Crystal, Symmetry, Theory, Result
NiSbAs, P2/m, r²SCAN, unscreened Drude plasma energy 4.58 eV; lowest bare plasma energy over all polarisations 3.73 eV; lowest volume plasmon energy Ep 18.51 eV; total solar absorptance of an opaque surface 40 %; luminous transmittance of a 10 nm thick film 13 %; bandwidth of hyperbolic dispersion 0.00 eV
Mg5Pt, Pmma, r²SCAN, unscreened Drude plasma energy 5.76 eV; lowest bare plasma energy over all polarisations 5.21 eV; lowest volume plasmon energy Ep 10.10 eV; Q_LSP (−ε′/ε″) at 633 nm 2.2; total solar absorptance of an opaque surface 17 %; luminous transmittance of a 10 nm thick film 32 %
TmPt3, Pm-3m, r²SCAN, unscreened Drude plasma energy 5.08 eV; lowest volume plasmon energy Ep 13.58 eV; total solar absorptance of an opaque surface 45 %; luminous transmittance of a 10 nm thick film 15 %; average interband dielectric loss factor ε″ over the 800–2500 nm band 17
MgHf3Pd12, P4/mmm, r²SCAN, unscreened Drude plasma energy 3.54 eV; lowest bare plasma energy over all polarisations 2.86 eV; lowest volume plasmon energy Ep 9.52 eV; total solar absorptance of an opaque surface 46 %; luminous transmittance of a 10 nm thick film 10 %; bandwidth of hyperbolic dispersion 0.00 eV
Y6CN2S3, C2/m, r²SCAN, unscreened Drude plasma energy 4.26 eV; lowest bare plasma energy over all polarisations 3.86 eV; lowest volume plasmon energy Ep 1.68 eV; width Δ(ħω) of the transparency band above the plasmon 0.00 eV; total solar absorptance of an opaque surface 60 %; luminous transmittance of a 10 nm thick film 72 %
MgPd4Pt2, C2/m, r²SCAN, unscreened Drude plasma energy 3.58 eV; lowest bare plasma energy over all polarisations 3.25 eV; lowest volume plasmon energy Ep 22.76 eV; Q_LSP (−ε′/ε″) at 633 nm 0.79; total solar absorptance of an opaque surface 28 %; luminous transmittance of a 10 nm thick film 21 %
MgPd3Al2, P4/mmm, r²SCAN, unscreened Drude plasma energy 7.19 eV; lowest bare plasma energy over all polarisations 6.24 eV; lowest volume plasmon energy Ep 16.72 eV; Q_LSP (−ε′/ε″) at 633 nm 2.3; total solar absorptance of an opaque surface 25 %; luminous transmittance of a 10 nm thick film 59 %
Sc6AuP2Se3, C2/m, r²SCAN, unscreened Drude plasma energy 2.55 eV; lowest bare plasma energy over all polarisations 1.99 eV; lowest volume plasmon energy Ep 16.69 eV; total solar absorptance of an opaque surface 55 %; luminous transmittance of a 10 nm thick film 55 %; bandwidth of hyperbolic dispersion 0.00 eV
Ru2TaGe, I4/mmm, r²SCAN, unscreened Drude plasma energy 3.21 eV; lowest bare plasma energy over all polarisations 2.37 eV; lowest volume plasmon energy Ep 22.66 eV; total solar absorptance of an opaque surface 52 %; luminous transmittance of a 10 nm thick film 20 %; bandwidth of hyperbolic dispersion 0.00 eV
Ca3Cu2Ga9, Immm, r²SCAN, unscreened Drude plasma energy 3.76 eV; lowest bare plasma energy over all polarisations 2.86 eV; lowest volume plasmon energy Ep 13.84 eV; Q_LSP (−ε′/ε″) at 633 nm 0.23; total solar absorptance of an opaque surface 37 %; luminous transmittance of a 10 nm thick film 17 %
SrCaGe3, Cmcm, r²SCAN, unscreened Drude plasma energy 3.40 eV; lowest bare plasma energy over all polarisations 2.34 eV; lowest volume plasmon energy Ep 13.11 eV; total solar absorptance of an opaque surface 53 %; luminous transmittance of a 10 nm thick film 35 %; bandwidth of hyperbolic dispersion 0.04 eV
Zr2RuCu, P4/mmm, r²SCAN, unscreened Drude plasma energy 5.08 eV; lowest bare plasma energy over all polarisations 4.84 eV; lowest volume plasmon energy Ep 13.57 eV; Q_LSP (−ε′/ε″) at 633 nm 0.02; total solar absorptance of an opaque surface 42 %; luminous transmittance of a 10 nm thick film 24 %